DFT results

With PET-MAD corrected by r2SCAN, by classical dynamics, we obtain for Tl₂Sr₃Pb₂F₁₂ [C2/m] (element: F, temperature: 800, vacancies: 0) a log D_tr (or upper bound) for F in the ideal lattice from DFT-corrected MLIP MD at T = 800 K of -5.51 cm²/s and a log F-ion conductivity (or upper bound) of the defect-free crystal at 800 K of -0.45 log₁₀ of S/cm.
With PET-MAD corrected by r2SCAN, by classical dynamics, we obtain for PbHgF₄ [Fddd] (element: F, temperature: 800, vacancies: 0) a log D_tr (or upper bound) for F in the ideal lattice from DFT-corrected MLIP MD at T = 800 K of -4.74 cm²/s, a log F-ion conductivity (or upper bound) of the defect-free crystal at 800 K of 0.55 log₁₀ of S/cm and an activation energy for F diffusion in the perfect crystal from MD with a DFT-corrected potential of 0.25 eV.
With PET-MAD corrected by r2SCAN, by classical dynamics, we obtain for BaPb₃ZnF₁₀ [Cm] (element: F, temperature: 800, vacancies: 0) a log D_tr (or upper bound) for F in the ideal lattice from DFT-corrected MLIP MD at T = 800 K of -5.61 cm²/s, a log F-ion conductivity (or upper bound) of the defect-free crystal at 800 K of -0.35 log₁₀ of S/cm and an activation energy for F diffusion in the perfect crystal from MD with a DFT-corrected potential of 0.56 eV.
Calculations on KBiF₄ [P4/mmm] (element: F, temperature: 800, vacancies: 0) with PET-MAD corrected by r2SCAN, by classical dynamics yield a log D_tr (or upper bound) for F in the ideal lattice from DFT-corrected MLIP MD at T = 800 K of -5.13 cm²/s, a log F-ion conductivity (or upper bound) of the defect-free crystal at 800 K of 0.08 log₁₀ of S/cm and an activation energy for F diffusion in the perfect crystal from MD with a DFT-corrected potential of 0.31 eV.